Computed values

Within r2SCAN+rVV10, a free-standing (100) film of 7 cation layers cut from polar orthorhombic (Pca21) HfO2 (polar axis c, bare) (remark: not checked against measurements; the k-mesh can miss a band edge) is found to have an E$_{vac}$ − E$_{CBM}$(bulk) averaged over both faces of 3.06 eV.
a free-standing (111) film of 5 cation layers cut from polar orthorhombic (Pca21) ZrO2 (polar axis c, in-plane lattice relaxed, with areas as cut, with 1 × (OH⁻ added on the positive face and H⁺ added on the negative face) per 46 Å² cell) was studied in r2SCAN+rVV10 (remark: not checked against measurements; sensitive to the arrangement of H; the k-mesh can miss a band edge), where its bulk-referenced electron affinity (positive polarization face) equals 2.11 eV and its bulk-based EA of the negatively polarized surface equals 2.14 eV.
a free-standing (210) slab of antipolar orthorhombic (Pbca) Hf$_{0.5}$Zr$_{0.5}$O$_2$ with 5 cation layers (indexed on a 10.0 × 5.2 × 5.1 Å cell, Hf and Zr in alternate planes, bare) was studied in one-shot HSE06 on r2SCAN+rVV10 orbitals and geometries (remark: not checked against measurements; the k-mesh can miss a band edge), where its electron affinity (EA) from the bulk conduction band minimum, higher-vacuum-level face equals 1.46 eV and its depth of the bulk conduction band minimum below vacuum on the lower-vacuum-level side equals 1.26 eV.